First-principles data

We ran B2GP-PLYP-D3(BJ)//ωB97X-D3(BJ) on the gas-phase ion-pair formation e⁻ + BCl(NMe2)2 → BCl(NMe2)⁺ + NMe2⁻ + e⁻ (remark: not checked against measurements) and found that its thermodynamic energy threshold E_thr at 0 K is 10.59 eV. When the second transition state in the aqueous cleavage of the Zr-O bond of Zr(OH)2F-OZr(OH)3 (a cluster model of ZrO2) by H2O2 (keeping its O-O bond) (3 further explicit waters, etchant at 1 mol/L, a path on which the metal first binds the new group; at this point: H transfer) is calculated with B3LYP-D4/C-PCM, the Zr–O distance to the leaving group is 2.147 angstrom and the magnitude of the imaginary vibrational frequency is 238 cm⁻¹.